{"compound": "Si(001)-(2×1) with SB steps lacking rebonded edge atoms and H passivation away from the reaction site", "system": "reaction SiH2Cl2(g) → SiHCl2* + H* (dissociative adsorption) at two neighbouring atoms of a step's edge (bare Si and bare Si), 4.73 nm² slab cell", "method": "rev-vdW-DF2//r2SCAN+rVV10", "remark": "r2SCAN+rVV10 missed its lab check on barriers; a spin crossing wasn't calculated", "activation barrier relative to the adsorbed state [eV]": 0.09, "transition-state energy relative to the separated reactants [eV]": -0.27, "reverse activation barrier E_a(rev) [eV]": 2.13, "max(E_j − E_i) over all states i and later states j of the reaction path [eV]": 0.09}
{"compound": "MoO2F adsorbed on the Mo(321) surface", "method": "RPBE//rev-vdW-DF2", "remark": "the same calculation in rev-vdW-DF2 missed its lab check on binding energies", "harmonic-oscillator adsorption free energy at 10 Pa, 200 °C [eV]": -3.21, "harmonic-oscillator adsorption free energy at 10 Pa, 300 °C [eV]": -2.92, "harmonic-oscillator adsorption free energy at 10 Pa, 400 °C [eV]": -2.62}
{"compound": "decomposition of surface-bound CH3CH(CH2)OH to surface-bound CH3C(CH2)OH and hydrogen adatom on Ir(111)", "method": "harmonic transition-state theory on r2SCAN+rVV10//rev-vdW-DF2", "remark": "the same calculation in rev-vdW-DF2 missed its lab check on barriers", "log10 k_fwd (s⁻¹) at 200 °C": 9.6, "log10 k_fwd (s⁻¹) at 300 °C": 10.3, "log10 k_fwd (s⁻¹) at 400 °C": 10.8, "300 °C reverse rate constant per site at unit coverages, log10(k/s⁻¹)": 6.3}
{"compound": "Ti on Ta's site in amorphous Cu50Ta50", "system": "mean over sites", "method": "DFT-r2SCAN", "remark": "a learned potential made the glass", "electrons lost by Ti according to Bader charge analysis [e]": 1.18, "Ti Bader volume [Å3]": 10.9, "local moment on the Ti atom [μ_B]": 0.1, "shortest Ti–X distance (X = any atom) [angstrom]": 2.50}
{"compound": "product complex of the gas-phase ligand exchange Cu(iPr-amd) + Zn(C2H5)2 → Cu(C2H5) + Zn(iPr-amd)(C2H5)", "system": "singlet; iPr-amd: N,N'-diisopropylacetamidinate", "method": "ωB97X-D3(BJ)", "molar entropy at 298 K and 1 bar referenced to the isolated reactants [J/(mol K)]": -213.9, "bond length d_Cu–Zn of the additional bond between the two reacting species [angstrom]": 2.38, "Cu–Zn Mayer BO (additional inter-reactant bond)": 0.26, "Hirshfeld fragment charge (first reactant) [e]": 0.11}
{"compound": "Ni(PF3)4 adsorbate on the Al/Ni-terminated NiAl(110) slab with a pre-existing Ni adlayer of 21.9 atoms nm⁻²", "system": "simulation cell of 1.64 nm² in the surface plane", "method": "RPBE//rev-vdW-DF2", "remark": "the same calculation in rev-vdW-DF2 missed its lab check on clean surfaces; may include the slab's own magnetism; the program warned about an electronic state", "chemisorption or physisorption energy (negative if bound) [eV]": 0.33, "ΔΔE_ads vs. clean surface (positive = weaker binding) [eV]": 0.15}
{"compound": "Si42C10O64 model of amorphous silicon oxycarbide containing 9 at.% carbon and no hydrogen", "system": "one He atom", "method": "PBE0-D3(BJ) on r2SCAN+rVV10 geometries", "remark": "not checked against measurements; the glass is a bond-switching model", "dissolution energy at the most favourable site (referenced to the free gas, negative for binding, 5-cell median) [eV]": -0.05}
{"compound": "regular aluminum-oxygen bond near the interface of amorphous Al2O3 on amorphous SiO2", "system": "0.6 Å into the amorphous Al2O3 from interface 1, total charge 0, reaction: Al-O + H2O → Al-OH + H-O", "method": "DFT-r2SCAN", "remark": "one path at one site in one model; the bonds that change differ from those named; an end point may not be fully relaxed; the path dips below its end; not checked against measurements", "energy of the reaction-path end point relative to the neutral site and H2O at infinite separation [eV]": -0.24}
{"compound": "5-layer stack of WS2 in AbA BaB AcA CaC AcA stacking", "system": "registry given bottom first, anions in caps", "method": "rev-vdW-DF2", "remark": "not checked against measurements", "a (constrained to the monolayer lattice constant a_ML) [angstrom]": 3.170, "interlayer binding energy E_b per interface [meV Å⁻²]": 22.79, "electrostatic potential jump from the vacuum below to the vacuum above [mV]": -61.3, "vertical electric polarisation P_2D (upwards taken as positive) [pC/m]": -0.543}
{"compound": "La on Ta's site in a stack of amorphous Al2O3 between TaN(001) electrodes with 4.8 more O per nm²", "system": "0.8 Å from the electrode's outer plane at interface 1, at a site bonded to 5 N + 1 O, 8.0×10¹³ per cm²", "method": "DFT-r2SCAN", "remark": "one site in one model; includes a wider rearrangement of the stack; not checked against measurements", "formation energy at the electrode's Fermi level (against double hcp La and bcc Ta) [eV]": -1.73}
{"compound": "amorphous In-Zn oxide (In:Zn = 2:1)", "system": "Zn atom (bonded to 4 O at 1.95 to 2.05 Å) (the lower in coupling of 2 such), defect-free, quenched sample 1", "method": "r2SCAN with semicore states", "remark": "such values missed their lab check; a learned potential made the glass", "⁶⁷Zn quadrupolar coupling constant C_Q [MHz]": 17.5}
{"compound": "gas-phase dissociative ionization e⁻ + Si(CH2SiMe3)Cl3 → Si(CH2SiMe3)Cl2⁺ + Cl + 2 e⁻", "method": "B2GP-PLYP-D3(BJ)//ωB97X-D3(BJ)", "remark": "not checked against measurements", "thermochemical threshold E_th(0 K) [eV]": 11.39}
{"compound": "Ti5Si3", "space_group": "P63/mcm", "method": "rev-vdW-DF2", "shortest Si-Si interatomic distance [angstrom]": 3.020, "nearest Si–Ti separation [angstrom]": 2.556, "shortest Ti-Ti interatomic distance [angstrom]": 2.552}
{"compound": "α-Al2O3", "system": "substitutional N impurity at the O site neighboring a substitutional N impurity at the O site (NO–NO), charge 0, atom: N with 1 N at 1.72 Å and 4 Al at 1.89 to 2.18 Å, part of the defect", "method": "HSE06 ΔSCF on r2SCAN geometries", "remark": "such values missed their lab check", "N 1s binding energy minus that of nitrogen substituting for oxygen in charge state -1 [eV]": 3.03}
{"compound": "In2O3 in the amorphous phase", "system": "O atom (bonded to 4 In; 3.16 Å from the defect) at an O vacancy holding one H (charge +1; as H on metal; the missing O was bonded to 3 In; nearest metals In at 1.9 Å, In at 2.0 Å, In at 2.9 Å, In at 3.6 Å and In at 3.7 Å)", "method": "LAK on r2SCAN geometries", "remark": "such values missed their lab check; a learned potential made the glass; the sign means little, as η is near 1", "¹⁷O C_Q [MHz]": 2.63}
{"compound": "Sb substituting for Si at the coincidence interface of Si-terminated CoSi2(111) with Ru(0001)", "system": "one solute atom per 0.86 nm², matched at 7:13 surface cells, rotated by 5.2°, Ru strained by 2% and 2%", "method": "DFT-r2SCAN", "remark": "not checked against measurements; an idealized interface, with no sites tried inside the Ru", "E_seg at the most stable segregation site, relative to a substitutional site in bulk CoSi2 (negative if bound) [eV]": -0.31}
{"compound": "aqueous cleavage of the B-O bond of B(OH)2-OPO(OH)2 (a cluster model of borophosphosilicate glass) by HF with H3O⁺", "system": "associative route in 1 M pre-associated etchant with 3 extra explicit solvent waters, an alternative to the lowest-lying route located", "method": "r2SCAN-D4/SMD//B3LYP-D4", "remark": "this method missed its lab check", "maximum Gibbs energy rise from the reactants or any minimum to a later transition state at 25 °C [kJ mol⁻¹]": 29.1}
{"compound": "the gas-phase ion-pair formation e⁻ + GaMe2(NCO) → GaMe(NCO)⁺ + CH3⁻ + e⁻", "method": "r2SCAN-D4//ωB97X-D3(BJ)", "remark": "not checked against measurements", "thermochemical threshold E_th(0 K) [eV]": 10.13}
{"compound": "a-HfO2 (6.7 OH/nm²)", "system": "Hf atom (bonded to 3 N and 5 C, and to O of the surface) of intact adsorbed HfCp(NMe2)3, adsorption density 0.84 nm⁻²", "method": "r2SCAN+rVV10", "remark": "one small patch, and a learned potential made the glass; at best metastable, as a reacted form is lower; a bond of the surface opens", "shortest Hf–N bond length [angstrom]": 2.08, "longest Hf–N bond [angstrom]": 2.30, "shortest Hf–C bond length [angstrom]": 2.55, "longest Hf–C bond [angstrom]": 2.62, "Hf–O bond length to the surface [angstrom]": 2.14, "z coordinate relative to the highest non-hydrogen atom of the slab without adsorbate [angstrom]": 1.9}
{"compound": "Y substituting for N in free-standing single-layer h-BN", "method": "DFT-HSE06", "remark": "the same atoms are lower as another defect; a lower bound, as the guest's own compounds aren't counted; not checked against measurements", "E_form (neutral, B-rich, hcp Y reservoir) [eV]": 7.16, "E_form (neutral, N-rich, hcp Y reservoir) [eV]": 9.83}
{"compound": "aqueous cleavage of the Si-O bond of SiH-O at a corner of the cage Si4O6, whose other corners bear H (a cluster model of hydrogen silsesquioxane) by HF2⁻", "system": "3 extra explicit H2O, [etchant] = 1 M, associative pathway", "method": "r2SCAN-D4/SMD//B3LYP-D4", "remark": "this method missed its lab check; the change with temperature is unreliable; rough, as its top isn't a saddle", "log10 of the per-bond transition state theory rate in s⁻¹ at 80 °C in 1 M etchant": 6.9}
{"compound": "CdTe", "space_group": "F-43m", "system": "tensile axis ∥ [111], all other σ_ij = 0", "method": "DFT-r2SCAN", "interatomic distance of the most elongated Cd-Te neighbor pair at 12.5% strain in tension [angstrom]": 3.049, "interatomic distance of the most elongated Cd-Te neighbor pair at 15% strain in tension [angstrom]": 3.152, "interatomic distance of the most elongated Cd-Te neighbor pair at 15.7% strain in tension [angstrom]": 3.185, "interatomic distance of the most elongated Cd-Te neighbor pair at 16.2% strain in tension [angstrom]": 3.215, "interatomic distance of the most elongated Cd-Te neighbor pair at 16.9% strain in tension [angstrom]": 3.255, "interatomic distance of the most elongated Cd-Te neighbor pair at 17.5% strain in tension [angstrom]": 3.297}
{"compound": "CCCCC adsorbed on the Si-terminated C54 TiSi2(111) surface", "method": "optB88-vdW//rev-vdW-DF2", "remark": "the same calculation in rev-vdW-DF2 missed its lab check", "ΔE_form (ref. CH4(g) and H2(g)) [eV]": 8.01}
{"compound": "the gas-phase dissociative ionization e⁻ + allyl → CH2=C=CH2 + H⁺ + 2 e⁻", "system": "parent molecule: allyl radical", "method": "r2SCAN-D4//ωB97X-D3(BJ)", "remark": "not checked against measurements", "thermochemical threshold E_th(0 K) [eV]": 16.18}
{"compound": "clean Si0.75Ge0.25(001) surface with (2×1) periodicity", "system": "reaction PH3(g) → PH2* + H* (dissociative adsorption) at the two atoms of one dimer (bare Si and bare Si), 2.41 nm² slab cell", "method": "transition-state theory on rev-vdW-DF2//r2SCAN+rVV10", "remark": "r2SCAN+rVV10 missed its lab check on barriers; one random arrangement of the alloy", "log10 of the reaction rate per free site in s⁻¹ from the gas at 1 Torr and 400 °C": 4.8, "log10 of the reaction rate per free site in s⁻¹ from the gas at 1 Torr and 600 °C": 4.2, "log10 of the reaction rate per free site in s⁻¹ from the gas at 1 Torr and 800 °C": 3.9, "log10 of the reaction rate per free site in s⁻¹ from the gas at 1 Torr and 1000 °C": 3.8, "log10(k/s⁻¹) from the adsorbed state at 400 °C": 6.8, "log10(k/s⁻¹) from the adsorbed state at 600 °C": 8.1}
{"compound": "amorphous In-Ga-Zn-O (In:Ga:Zn = 2:3:1)", "system": "O atom (bonded to 3 In and 1 Ga at 1.90 to 2.62 Å), quenched, defect-free, sample ID 2", "method": "DFT-r2SCAN", "remark": "such values missed their lab check; a learned potential made the glass", "¹⁷O C_Q [MHz]": 4.23, "asymmetry parameter η of the electric field gradient tensor": 0.53}
{"compound": "a-InGaO (In:Ga = 1:2)", "system": "In atom (neighbours O at 2.06, 2.06, 2.08 and 2.10 Å; nearest metal Ga at 3.09 Å; 3.54 Å from the defect) at an O vacancy (charge +2; the missing O was bonded to 4 In; nearest metals In at 2.0 Å, In at 2.2 Å, In at 2.5 Å, Ga at 3.2 Å and In at 3.5 Å)", "method": "DFT-r2SCAN", "remark": "not checked against measurements; a learned potential made the glass; includes a lasting rearrangement of the glass; without the cell's charged background, about 0.2 eV higher per unit of positive charge; with the core hole its sign may differ", "In 1s XPS binding energy shift (initial-state approximation) referenced to the mean of all In sites in the defect-free film [eV]": 0.44, "In 1s binding energy shift without final-state effects, relative to the same atom in the absence of the defect [eV]": 0.59}
{"compound": "Cu", "space_group": "Fm-3m", "system": "pair of substitutional tantalum (replacing copper) and interstitial oxygen atoms, 108-site cell, d_pair = 1.91 Å, 4 host neighbors in common, CN(O–Cu) = 5", "method": "DFT-r2SCAN", "V_rel(pair) − ΣV_rel(isolated defects) [Å3]": 0.6, "maximum host-atom displacement [angstrom]": 0.24, "QTAIM atomic charge q(Ta) [e]": 1.40, "nearest Ta–Cu separation [angstrom]": 2.56, "off-centre shift of tantalum relative to its lattice site [angstrom]": 0.09, "QTAIM atomic charge q(O) [e]": -1.17}
{"compound": "β-Si3N4", "space_group": "P63/m", "system": "In on Si's site, charge -3, In relaxed off the site, like an interstitial beside a vacancy, no free-carrier scattering, averaged over directions", "method": "PBEsol (partly with r2SCAN force constants) + T-matrix and Boltzmann transport", "remark": "the same calculation in r2SCAN missed its lab check on dopants that give free carriers; the defect's scattering is probably a little low; rough, as it's largely extrapolated to long waves; this method makes the pure crystal's conductivity far too high", "300 K lattice thermal conductivity at a defect density of 1E21 cm-3 [W/(m·K)]": 16.3}
{"compound": "sublimation 1/2 Al2(C6H11O)2Cl4(s) → AlC6Cl2H11O(g) (C6H11O has SMILES [O-]C1CCCCC1)", "system": "molecular crystal, sp. gr. P-1, Z(primitive) = 1", "method": "rev-vdW-DF2", "remark": "this method missed its lab check on differences between like compounds", "ZPE(gas) − ZPE(crystal) [kJ mol⁻¹]": -4.8}
{"compound": "gaseous CBrI", "system": "name: bromoiodomethylene", "method": "ωB97M-V//ωB97X-D3(BJ)", "C 2p character of the added electron's orbital in the geometry-optimised anion [%]": 75, "Br 4p character of the added electron's orbital in the geometry-optimised anion [%]": 11, "I 5p character of the added electron's orbital in the geometry-optimised anion [%]": 11, "rms radius of the anion orbital holding the extra electron after geometry relaxation [angstrom]": 1.7}
{"compound": "hydrogenated amorphous silicon, with 10% H (modelled as H12Si108)", "system": "one CO2 molecule, at one cell's lowest site, centred 2.11 Å from the nearest atom of the undisturbed glass, closest contact O to H 2.26 Å", "method": "r2SCAN+rVV10", "remark": "not checked against measurements; a learned potential made the glass; for the intact gas, which may also react with the glass", "energy of solution from the gas phase (negative if energetically favourable) [eV]": 0.09, "zero-point energy correction to the solution energy [eV]": 0.03}